DFT results

the first transition state in the aqueous cleavage of the Ge-Sn bond of GeH2(OH)-SnH3 (a cluster model of GeSn) by HF, 3 further explicit waters, etchant at 1 mol/L, associative path; at this point: Ge-F forms and 4 H transfers by B3LYP-D4/C-PCM -> Ge-Sn distance (bond to the leaving group) 2.611 Å, magnitude of the imaginary frequency 368 cm-1, Ge-F distance (forming bond) 2.171 Å, angle between the forming bond and the bond to the leaving group 83 degrees
fifth transition state in the aqueous oxidation of the Ge-Sn bond of GeF3-SnH3 (a cluster model of GeSn) by peracetic acid, 3 further explicit waters, etchant at 1 mol/L, multistep oxidation; at this point: Ge-O forms and O-O breaks by B3LYP-D4/C-PCM -> Ge-Sn distance (bond to the leaving group) 4.059 Å, magnitude of the imaginary frequency 454 cm-1, Ge-O distance (forming bond) 2.414 Å, angle between the forming bond and the bond to the leaving group 53 degrees
the second intermediate in the aqueous cleavage of the Ge-Sn bond of GeF3-SnH3 (a cluster model of GeSn) by F⁻, 3 further explicit waters, etchant at 1 mol/L, associative path; at this point: adduct by B3LYP-D4/C-PCM -> Ge-Sn distance (bond to the leaving group) 2.635 Å, Ge-O distance (new bond) 2.206 Å, angle between the new bond and the bond to the leaving group 91 degrees
fourth transition state in the aqueous cleavage of the Ge-Sn bond of Ge(OH)3-SnH3 (a cluster model of GeSn) by F⁻, 3 further explicit waters, etchant at 1 mol/L, associative path; at this point: H transfer by B3LYP-D4/C-PCM -> Ge-Sn distance (bond to the leaving group) 4.396 Å, magnitude of the imaginary frequency 1242 cm-1
third intermediate in the aqueous cleavage of the Ge-Sn bond of Ge(OH)3-SnH3 (a cluster model of GeSn) by HF2⁻, 3 further explicit waters, etchant at 1 mol/L, associative path; at this point: with the bond broken and a new group on the center by B3LYP-D4/C-PCM -> Ge-Sn distance (bond to the leaving group) 5.193 Å
aqueous species Ge(OH)3–SnH3, before the bond indicated by the dash is attacked by B3LYP-D4/C-PCM -> Ge-Sn distance (bond to the leaving group) 2.630 Å
second intermediate in the aqueous oxidation of the Ge-Sn bond of GeF3-SnH3 (a cluster model of GeSn) by peracetic acid, 3 further explicit waters, etchant at 1 mol/L, multistep oxidation; at this point: with the bond broken and nothing in its place by B3LYP-D4/C-PCM -> Ge-Sn distance (bond to the leaving group) 6.853 Å
second transition state for Ge–Sn bond breaking in GeSn wet etching by aqueous F⁻ (cluster model GeF3-SnH3), 3 further explicit waters, etchant at 1 mol/L, associative path; at this point: Ge-O forms by B3LYP-D4/C-PCM -> Ge-Sn distance (bond to the leaving group) 2.626 Å, magnitude of the imaginary frequency 50 cm-1, Ge-O distance (forming bond) 2.722 Å, angle between the forming bond and the bond to the leaving group 80 degrees